amorphous InGaZnO4 generated with a cooling rate of 270 K/ps, O atom (bonded to 2 In and 1 Zn; 3.65 Å from the defect) at an O vacancy holding one H (charge -1; as H on metal; the missing O was bonded to 2 In and 1 Zn; nearest metals In at 1.9 Å, In at 2.0 Å, In at 2.6 Å, Ga at 3.2 Å and Ga at 3.3 Å) / r²SCAN (remark: not checked against measurements; a learned potential made the glass; metals trap two of the electrons, and in HSE06 such forms are almost never as stable as charge +1; includes a lasting rearrangement of the glass; without the cell's charged background, about 0.2 eV higher per unit of positive charge; with the core hole its sign may differ) / initial-state O 1s core-level shift (CLS) from the mean O binding energy in the defect-free film: -0.36 eV / initial-state chemical shift of the O 1s XPS binding energy from the same atom's defect-free value: 0.05 eV
gallium zinc oxide (amorphous, 2 Ga per 1 Zn), O atom (bonded to 2 Ga and 2 Zn; to 2 Ga and 1 Zn without the defect; 2.82 Å from the defect) at an O vacancy (charge +2; the missing O was bonded to 2 Ga and 2 Zn; nearest metals Ga at 1.8 Å, Zn at 2.3 Å, Zn at 2.6 Å, Ga at 2.6 Å and Zn at 3.0 Å) / r²SCAN (remark: not checked against measurements; a learned potential made the glass; includes a lasting rearrangement of the glass; without the cell's charged background, about 0.2 eV higher per unit of positive charge; with the core hole its sign may differ) / initial-state O 1s core-level shift (CLS) from the mean O binding energy in the defect-free film: 1.29 eV / initial-state chemical shift of the O 1s XPS binding energy from the same atom's defect-free value: 1.13 eV
amorphous In-Ga-Zn oxide (In:Ga:Zn = 1:3:2), O atom (bonded to 1 In, 1 Ga and 1 Zn; 2.72 Å from the defect) at an O vacancy holding two H (charge 0; as two H on metals; the missing O was bonded to 2 In, 1 Ga and 1 Zn; nearest metals In at 1.6 Å, Ga at 1.8 Å, Zn at 2.7 Å, In at 3.3 Å and Ga at 3.8 Å) / r²SCAN (remark: not checked against measurements; a learned potential made the glass; the structure isn't a minimum in HSE06; includes a lasting rearrangement of the glass; with the core hole its sign may differ) / initial-state O 1s core-level shift (CLS) from the mean O binding energy in the defect-free film: -0.06 eV / initial-state chemical shift of the O 1s XPS binding energy from the same atom's defect-free value: 0.05 eV
amorphous In-Ga-Zn oxide (In:Ga:Zn = 2:3:1), O atom (bonded to 1 In and 2 Ga; 2.83 Å from the defect) at an O vacancy holding one H (charge +1; as H on metal; the missing O was bonded to 1 In and 2 Ga; nearest metals Ga at 1.7 Å, In at 2.0 Å, Ga at 2.8 Å, Ga at 2.9 Å and Ga at 3.3 Å) / r²SCAN (remark: not checked against measurements; a learned potential made the glass; without the cell's charged background, about 0.2 eV higher per unit of positive charge; with the core hole its sign may differ) / initial-state O 1s core-level shift (CLS) from the mean O binding energy in the defect-free film: 0.14 eV / initial-state chemical shift of the O 1s XPS binding energy from the same atom's defect-free value: -0.15 eV
amorphous In-Ga-Zn oxide (In:Ga:Zn = 3:1:2), O atom (bonded to 3 In and 1 Ga; 3.32 Å from the defect) at interstitial H (charge +1; as a hydroxyl; nearest metals In at 2.6 Å, In at 2.6 Å, In at 2.7 Å, Ga at 2.8 Å and Ga at 2.9 Å) / r²SCAN (remark: not checked against measurements; a learned potential made the glass; without the cell's charged background, about 0.2 eV higher per unit of positive charge; with the core hole its sign may differ) / initial-state O 1s core-level shift (CLS) from the mean O binding energy in the defect-free film: 0.36 eV / initial-state chemical shift of the O 1s XPS binding energy from the same atom's defect-free value: -0.15 eV
amorphous In-Ga-Zn oxide (In:Ga:Zn = 4:2:3), O atom (bonded to 3 In and 1 Ga; 3.91 Å from the defect) at interstitial H (charge -1; as H on metal; nearest metals Zn at 1.7 Å, Zn at 1.8 Å, In at 2.4 Å, In at 3.2 Å and Ga at 3.2 Å) / r²SCAN (remark: not checked against measurements; a learned potential made the glass; usually not the lowest form at this charge; includes a lasting rearrangement of the glass; without the cell's charged background, about 0.2 eV higher per unit of positive charge; with the core hole its sign may differ) / initial-state O 1s core-level shift (CLS) from the mean O binding energy in the defect-free film: 0.38 eV / initial-state chemical shift of the O 1s XPS binding energy from the same atom's defect-free value: 0.07 eV
amorphous In-Ga oxide (In:Ga = 1:1), O atom (bonded to 1 In and 2 Ga; 2.78 Å from the defect) at an O vacancy holding one H (charge +1; as H on metal; the missing O was bonded to 3 In; nearest metals In at 2.0 Å, In at 2.1 Å, In at 2.5 Å, Ga at 3.2 Å and In at 3.5 Å) / r²SCAN (remark: not checked against measurements; a learned potential made the glass; without the cell's charged background, about 0.2 eV higher per unit of positive charge; with the core hole its sign may differ) / initial-state O 1s core-level shift (CLS) from the mean O binding energy in the defect-free film: 0.67 eV / initial-state chemical shift of the O 1s XPS binding energy from the same atom's defect-free value: 0.33 eV
a-InGaZnO (In:Ga:Zn = 2:1:2), O atom (bonded to 2 In and 2 Zn; 3.79 Å from the defect) at interstitial H (charge +1; as a hydroxyl; nearest metals Ga at 2.3 Å, Zn at 2.4 Å, Ga at 2.5 Å, Ga at 2.9 Å and In at 3.3 Å) / r²SCAN (remark: not checked against measurements; a learned potential made the glass; includes a lasting rearrangement of the glass; without the cell's charged background, about 0.2 eV higher per unit of positive charge; with the core hole its sign may differ) / initial-state O 1s core-level shift (CLS) from the mean O binding energy in the defect-free film: 0.40 eV / initial-state chemical shift of the O 1s XPS binding energy from the same atom's defect-free value: 0.05 eV
amorphous In-Ga-Zn oxide (In:Ga:Zn = 1:1:2), O atom (bonded to 2 In and 2 Zn; 3.86 Å from the defect) at interstitial H (charge -1; as H on metal; nearest metals Zn at 1.7 Å, In at 1.9 Å, Zn at 3.2 Å, Ga at 3.3 Å and Ga at 3.3 Å) / r²SCAN (remark: not checked against measurements; a learned potential made the glass; usually not the lowest form at this charge; without the cell's charged background, about 0.2 eV higher per unit of positive charge; with the core hole its sign may differ) / initial-state O 1s core-level shift (CLS) from the mean O binding energy in the defect-free film: -0.10 eV / initial-state chemical shift of the O 1s XPS binding energy from the same atom's defect-free value: -0.01 eV
amorphous In-Ga-Zn oxide (In:Ga:Zn = 1:2:1), O atom (bonded to 1 In and 2 Ga; 3.47 Å from the defect) at an O vacancy (charge 0; the missing O was bonded to 1 In, 2 Ga and 1 Zn; nearest metals Ga at 1.6 Å, In at 1.7 Å, Ga at 2.1 Å, Zn at 2.5 Å and Zn at 3.6 Å) / r²SCAN (remark: not checked against measurements; a learned potential made the glass; with the core hole its sign may differ) / initial-state O 1s core-level shift (CLS) from the mean O binding energy in the defect-free film: 0.45 eV / initial-state chemical shift of the O 1s XPS binding energy from the same atom's defect-free value: 0.13 eV
a-InGaZnO (In:Ga:Zn = 10:1:1), O atom (bonded to 3 In and 1 Ga; 3.91 Å from the defect) at interstitial H (charge -1; as H on metal; nearest metals In at 1.8 Å, In at 2.1 Å, In at 2.9 Å, In at 2.9 Å and In at 3.2 Å) / r²SCAN (remark: not checked against measurements; a learned potential made the glass; usually not the lowest form at this charge; without the cell's charged background, about 0.2 eV higher per unit of positive charge; with the core hole its sign may differ) / initial-state O 1s core-level shift (CLS) from the mean O binding energy in the defect-free film: -0.51 eV / initial-state chemical shift of the O 1s XPS binding energy from the same atom's defect-free value: -0.12 eV
amorphous In-Zn oxide (In:Zn = 1:3), O atom (bonded to 1 In and 3 Zn; 2.63 Å from the defect) at interstitial H (charge -1; as a hydroxyl; nearest metals Zn at 2.3 Å, Zn at 2.4 Å, Zn at 2.5 Å, Zn at 2.7 Å and Zn at 2.9 Å) / r²SCAN (remark: not checked against measurements; a learned potential made the glass; it may ionize in a larger cell; metals trap two of the electrons, and in HSE06 such forms are almost never as stable as charge +1; includes a lasting rearrangement of the glass; without the cell's charged background, about 0.2 eV higher per unit of positive charge; with the core hole its sign may differ) / initial-state O 1s core-level shift (CLS) from the mean O binding energy in the defect-free film: 0.07 eV / initial-state chemical shift of the O 1s XPS binding energy from the same atom's defect-free value: 0.26 eV
a-InGaZnO (In:Ga:Zn = 2:1:1), O atom (bonded to 2 In and 2 Zn; 3.23 Å from the defect) at an O vacancy holding two H (charge 0; as two H on metals; the missing O was bonded to 2 In and 2 Zn; nearest metals Zn at 2.0 Å, In at 2.1 Å, In at 2.2 Å, Zn at 2.5 Å and Zn at 3.4 Å) / r²SCAN (remark: not checked against measurements; a learned potential made the glass; with the core hole its sign may differ) / initial-state O 1s core-level shift (CLS) from the mean O binding energy in the defect-free film: 0.06 eV / initial-state chemical shift of the O 1s XPS binding energy from the same atom's defect-free value: 0.17 eV
amorphous Ga-Zn oxide (Ga:Zn = 5:1), O atom (bonded to 3 Ga; 2.93 Å from the defect) at an O vacancy (charge 0; the missing O was bonded to 2 Ga and 1 Zn; nearest metals Ga at 1.6 Å, Ga at 1.8 Å, Zn at 2.5 Å, Ga at 3.0 Å and Ga at 3.3 Å) / r²SCAN (remark: not checked against measurements; a learned potential made the glass; with the core hole its sign may differ) / initial-state O 1s core-level shift (CLS) from the mean O binding energy in the defect-free film: 0.41 eV / initial-state chemical shift of the O 1s XPS binding energy from the same atom's defect-free value: -0.25 eV
amorphous In-Zn oxide (In:Zn = 5:1), O atom (bonded to 4 In; 3.40 Å from the defect) at an O vacancy holding one H (charge +1; as H on metal; the missing O was bonded to 3 In and 1 Zn; nearest metals In at 2.0 Å, Zn at 2.5 Å, In at 2.6 Å, In at 2.8 Å and In at 3.0 Å) / r²SCAN (remark: not checked against measurements; a learned potential made the glass; without the cell's charged background, about 0.2 eV higher per unit of positive charge; with the core hole its sign may differ) / initial-state O 1s core-level shift (CLS) from the mean O binding energy in the defect-free film: 0.25 eV / initial-state chemical shift of the O 1s XPS binding energy from the same atom's defect-free value: 0.04 eV
amorphous form of Ga2O3, O atom (bonded to 3 Ga; 3.17 Å from the defect) at an O vacancy (charge +2; the missing O was bonded to 3 Ga; nearest metals Ga at 1.7 Å, Ga at 2.0 Å, Ga at 2.0 Å, Ga at 3.0 Å and Ga at 3.5 Å) / r²SCAN (remark: not checked against measurements; a learned potential made the glass; includes a lasting rearrangement of the glass; without the cell's charged background, about 0.2 eV higher per unit of positive charge; with the core hole its sign may differ) / initial-state O 1s core-level shift (CLS) from the mean O binding energy in the defect-free film: -0.19 eV / initial-state chemical shift of the O 1s XPS binding energy from the same atom's defect-free value: -0.32 eV
a-InGaZnO (In:Ga:Zn = 3:1:1), O atom (bonded to 4 Zn; 3.07 Å from the defect) at interstitial H (charge +1; as a hydroxyl; nearest metals Zn at 2.4 Å, Zn at 2.4 Å, In at 2.6 Å, Zn at 2.8 Å and Zn at 2.9 Å) / r²SCAN (remark: not checked against measurements; a learned potential made the glass; without the cell's charged background, about 0.2 eV higher per unit of positive charge; with the core hole its sign may differ) / initial-state O 1s core-level shift (CLS) from the mean O binding energy in the defect-free film: 0.66 eV / initial-state chemical shift of the O 1s XPS binding energy from the same atom's defect-free value: 0.28 eV